DFT results

CdHg$_3$Zn$_2$S$_6$ (No. 8), neutral Cd on the Zn site (site 1 of 2), relative to the pure elements, supercell of 36 atoms / GGA-PBEsol / defect formation energy 0.19 eV
Hf$_2$TiGe$_2$ (No. 127), neutral C at an interstitial site, relative to the pure elements, supercell of 30 atoms / HSE (remark: doubtful: it includes the strain energy of another functional's geometry) / defect formation energy -1.54 eV
Cs2SnBr4I2 (I4/mmm), neutral I-on-Br antisite, 36-atom cell, from the pure elements / rev-vdW-DF2 (remark: doubtful: it includes the strain energy of another functional's geometry) / defect formation energy 0.38 eV
Zr4GaPN2 (P-6m2), neutral P vacancy, 32-atom cell, from the pure elements / r²SCAN / defect formation energy 3.18 eV
Ga$_2$Al$_2$P$_3$As (No. 156), neutral P on the Al site (next to 4 P), relative to the pure elements, supercell of 32 atoms / PBEsol+D3 (remark: doubtful: it includes the strain energy of another functional's geometry) / defect formation energy 2.49 eV
Cs$_2$SnZn$_2$Te$_4$ (No. 2), neutral Zn monovacancy, relative to the pure elements, supercell of 27 atoms / HSE (remark: doubtful: it includes the strain energy of another functional's geometry) / defect formation energy 1.51 eV
MgBiO3 (R-3), neutral H interstitial, 70-atom cell, from the pure elements / SOGGA (remark: doubtful: it includes the strain energy of another functional's geometry) / defect formation energy -0.98 eV
MnPd$_{12}$Au$_3$ (No. 123), neutral Pd monovacancy (site 2 of 5), relative to the pure elements, supercell of 32 atoms / GGA-PBEsol / defect formation energy 1.20 eV
D019 Co$_3$Pt, neutral Pt monovacancy, 24-atom supercell, Pt-rich conditions / GGA-PBEsol / defect formation energy 2.81 eV
Y$_2$Se$_3$ (No. 12), neutral Y monovacancy (site 2 of 3), 30-atom supercell, Se-rich conditions / PET-OMat-S+D3(BJ) (machine-learned potential) / defect formation energy 3.03 eV
MgSc$_4$Ag$_5$ (No. 123), neutral Mg on the Sc site (site 2 of 2), relative to the pure elements, supercell of 40 atoms / SOGGA11 (remark: doubtful: it includes the strain energy of another functional's geometry) / defect formation energy 0.03 eV
CoTcCl6 (P-31m), neutral Tc-on-Cl antisite, 24-atom cell, from the pure elements / rVV10 (remark: doubtful: the cell isn't fully relaxed) / defect formation energy 3.72 eV
BaPt$_2$P$_2$ (No. 139), neutral P on the Pt site, relative to the pure elements, supercell of 25 atoms / r²SCAN / defect formation energy 0.45 eV
Ba$_5$Au$_2$O$_8$ (No. 139), neutral O self-interstitial, relative to the pure elements, supercell of 30 atoms / MACE-MPA-0 (machine-learned potential) / defect formation energy -0.01 eV
LaRu$_2$Ga$_3$ (No. 191), neutral Ru monovacancy, relative to the pure elements, supercell of 36 atoms / r²SCAN / defect formation energy 0.50 eV
WRu$_3$Ge$_4$ (No. 146), neutral W monovacancy, relative to the pure elements, supercell of 32 atoms / TM (remark: doubtful: it includes the strain energy of another functional's geometry) / defect formation energy 0.07 eV
Nb2Ga3Al3 (P-4m2), neutral Ga-on-Al antisite (next to 4 Al, 4 Ga and 4 Nb), 32-atom cell, from the pure elements / BEEF-vdW / defect formation energy 0.31 eV
Na$_2$CdGeO$_4$ (No. 82), neutral Ge on the Na site (site 1 of 2), relative to the pure elements, supercell of 40 atoms / MS1 (remark: doubtful: it includes the strain energy of another functional's geometry) / defect formation energy 3.81 eV
HfZrVS$_6$ (No. 146), neutral vanadium on the Hf site, relative to the pure elements, supercell of 36 atoms / rVV10 / defect formation energy 2.18 eV
Mo2Se3Te (R3m), neutral Se vacancy (site 3 of 3), 24-atom cell, from the pure elements / HSE (remark: doubtful: it includes the strain energy of another functional's geometry) / defect formation energy 3.40 eV
Ca$_4$SnP (No. 123), neutral Ca on the Sn site, relative to the pure elements, supercell of 24 atoms / r2SCAN+SOC (remark: doubtful: it includes the strain energy of another functional's geometry) / defect formation energy 5.77 eV
ordered Ge$_{0.6}$Si$_{0.4}$ (No. 44), neutral Si self-interstitial, 30-atom supercell, Ge-rich conditions / HSE (remark: doubtful: it includes the strain energy of another functional's geometry) / defect formation energy 4.48 eV
CdHg$_3$S$_2$Te$_2$ (No. 38), neutral S monovacancy, relative to the pure elements, supercell of 32 atoms / LDA (remark: doubtful: it includes the strain energy of another functional's geometry) / defect formation energy 1.79 eV
FeCo$_2$S$_4$ (No. 141), neutral Co monovacancy, relative to the pure elements, supercell of 28 atoms / rMS-RPBEl (remark: doubtful: it includes the strain energy of another functional's geometry) / defect formation energy 1.73 eV
Sn2Ge4SeTe5 (Pm), neutral Sn interstitial, 48-atom cell, from the pure elements / WC (remark: doubtful: it includes the strain energy of another functional's geometry) / defect formation energy 0.44 eV
Pd$_5$CdP (No. 123), neutral N at an interstitial site, relative to the pure elements, supercell of 28 atoms / r²SCAN / defect formation energy 2.39 eV
Pd$_5$CuSe$_8$ (No. 119), neutral C at an interstitial site, relative to the pure elements, supercell of 28 atoms / r²SCAN / defect formation energy 3.51 eV
Pt5PdGe2Si (Cm), neutral Pt vacancy (site 2 of 3), 27-atom cell, from the pure elements / GGA-PBEsol / defect formation energy 0.92 eV
Zn$_7$Al (No. 225), neutral Al monovacancy, 32-atom supercell, Al-rich conditions / r2SCAN+D3(BJ) (remark: doubtful) / defect formation energy 0.53 eV
In$_4$GeS$_3$ (No. 139), neutral In monovacancy (next to 2 Ge and 4 S), relative to the pure elements, supercell of 32 atoms / r²SCAN / defect formation energy 0.83 eV
Ta$_4$AlSi (No. 124), neutral B at an interstitial site, relative to the pure elements, supercell of 24 atoms / MACE-MPA-0 (machine-learned potential) / defect formation energy 0.56 eV
PbSn2S3 (P-1), neutral S vacancy (site 1 of 3), 36-atom cell, from the pure elements / HSE (remark: doubtful: it includes the strain energy of another functional's geometry) / defect formation energy 2.00 eV